[DFT-PBE] Fe3Co2 (R-3m, rhombohedral): density of states within about 0.2 eV of the Fermi level = 0.775 states/eV per atom, spin polarisation near the Fermi level = -59.13 %, largest spin moment on one atom = 2.600 μB
[DFT (LDA)] AgF2 (P21/c), sheet, 1 layer: density of states within about 0.2 eV of the Fermi level = 0.828 states/eV per atom
[DFT (LDA)] MnFe2Ni3 (P2/m, monoclinic), (001) surface plane, 12.2 Å slab: density of states within about 0.2 eV of the Fermi level = 1.199 states/eV per atom, spin polarisation near the Fermi level = -6.06 %, largest spin moment on one atom = 2.803 μB
[rev-vdW-DF2] LiAlSi (P4/nmm, tetragonal): density of states within about 0.2 eV of the Fermi level = 0.147 states/eV per atom
[DFT-PBEsol] PtCu2 (I4/mmm, tetragonal), (100) surface plane, 6.9 Å slab: density of states within about 0.2 eV of the Fermi level = 0.496 states/eV per atom
[DFT-PBE] InAl2 (P-3m1, trigonal), (10-10) surface plane, 10.6 Å slab: density of states within about 0.2 eV of the Fermi level = 0.430 states/eV per atom
[DFT (r2SCAN)] Pd2GeSi (P2_1, monoclinic), (100) surface plane, 9.9 Å slab: density of states within about 0.2 eV of the Fermi level = 0.329 states/eV per atom
[DFT (LDA)] MgYGa (P-62m, hexagonal) (remark: doubtful): density of states within about 0.2 eV of the Fermi level = 0.199 states/eV per atom
[DFT (r2SCAN)] Ti2HfCN2 (I4/mmm): density of states within about 0.2 eV of the Fermi level = 0.355 states/eV per atom
[DFT (LDA)] C54 titanium digermanide (Fddd, orthorhombic), (100) surface plane, 3.7 Å slab: density of states within about 0.2 eV of the Fermi level = 0.761 states/eV per atom
[DFT-PBEsol] Ni2GeSi, (001) thin film, ≈12-Å-thick layer, indices in the ordered crystal's lattice basis: density of states within about 0.2 eV of the Fermi level = 0.449 states/eV per atom
[DFT (r2SCAN)] orthorhombic NiGe (Pnma), (100) surface, 10.8 Å film: density of states within about 0.2 eV of the Fermi level = 0.416 states/eV per atom
[DFT (LDA)] ZrSnS2Se2 (P2/m, monoclinic) (remark: doubtful): density of states within about 0.2 eV of the Fermi level = 0.182 states/eV per atom
[DFT (LDA)] KHg2, (110) thin film, roughly 11 angstroms thick (remark: doubtful): density of states within about 0.2 eV of the Fermi level = 0.450 states/eV per atom
[DFT-PBEsol] LuThAl6 (P-6m2), (11-20) surface, 9.4 Å film: density of states within about 0.2 eV of the Fermi level = 0.534 states/eV per atom
[DFT-PBEsol] Fe2SeTe (P-6m2, hexagonal), (11-20) surface plane, 5.8 Å slab: density of states within about 0.2 eV of the Fermi level = 0.970 states/eV per atom, spin polarisation near the Fermi level = -45.34 %, largest spin moment on one atom = 1.622 μB
[DFT-PBEsol] tantalum, (110) thin film, thickness of about 9 Å, with substitution of the outermost Ta by Nb: density of states within about 0.2 eV of the Fermi level = 1.204 states/eV per atom
[DFT-PBEsol] AuCu2Sn (Ama2), (100) surface, 4.3 Å film: density of states within about 0.2 eV of the Fermi level = 0.403 states/eV per atom
[DFT-PBE] RuCuAl2 (Cmme, orthorhombic), (110) surface plane, 6.4 Å slab: density of states within about 0.2 eV of the Fermi level = 0.506 states/eV per atom
[DFT-PBE] CuMnSe2 (R-3m, rhombohedral): density of states within about 0.2 eV of the Fermi level = 0.269 states/eV per atom, mean Fermi velocity = 6.781 10⁵ m/s, spin polarisation near the Fermi level = 93.86 %, largest spin moment on one atom = 3.921 μB
[DFT-PBE] ω-titanium, (0001) surface plane, 3.7 Å slab: density of states within about 0.2 eV of the Fermi level = 2.000 states/eV per atom
[DFT (LDA)] nickel monoaluminide, (110) thin film, thickness of about 12 Å, with substitution of the outermost Al by Cu: density of states within about 0.2 eV of the Fermi level = 0.516 states/eV per atom
[DFT-PBEsol] VNbO4 (I-4m2, tetragonal), (100) surface plane, 7.7 Å slab: density of states within about 0.2 eV of the Fermi level = 0.524 states/eV per atom, spin polarisation near the Fermi level = 86.52 %, largest spin moment on one atom = 1.733 μB
[DFT (LDA)] WGeSi (Cmcm, orthorhombic): density of states within about 0.2 eV of the Fermi level = 0.156 states/eV per atom
[DFT-PBEsol] hcp silver (P6_3/mmc, hexagonal): density of states within about 0.2 eV of the Fermi level = 0.281 states/eV per atom, mean Fermi velocity = 13.29 10⁵ m/s
[PW91] HfZrC2 (P4/mmm, tetragonal), (110) surface plane, 11.6 Å slab: density of states within about 0.2 eV of the Fermi level = 0.170 states/eV per atom
[DFT (r2SCAN)] nickel (Fm-3m, cubic), (111) surface plane, 4.0 Å slab: density of states within about 0.2 eV of the Fermi level = 1.205 states/eV per atom, spin polarisation near the Fermi level = -76.13 %, largest spin moment on one atom = 0.823 μB
[DFT-PBEsol] NbMn, (010) thin film, ~11 Å thick ({110} of the parent cubic lattice): density of states within about 0.2 eV of the Fermi level = 1.096 states/eV per atom, spin polarisation near the Fermi level = 14.87 %, largest spin moment on one atom = 1.553 μB
[WC] CoFe (Cmmm, orthorhombic), (100) surface plane, 4.2 Å slab: density of states within about 0.2 eV of the Fermi level = 1.320 states/eV per atom, spin polarisation near the Fermi level = -76.45 %, largest spin moment on one atom = 2.827 μB
[r2SCAN+rVV10] NbVCO (R3m, rhombohedral): density of states within about 0.2 eV of the Fermi level = 0.435 states/eV per atom, mean Fermi velocity = 4.597 10⁵ m/s
[DFT (LDA)] Mn3Al (Fm-3m, cubic), (110) surface plane, 4.0 Å slab (remark: not the ground state; doubtful): density of states within about 0.2 eV of the Fermi level = 1.133 states/eV per atom, spin polarisation near the Fermi level = -5.16 %, largest spin moment on one atom = 2.153 μB
[rev-vdW-DF2] MoTe2 (P21/m), sheet, 1 layer: density of states within about 0.2 eV of the Fermi level = 0.257 states/eV per atom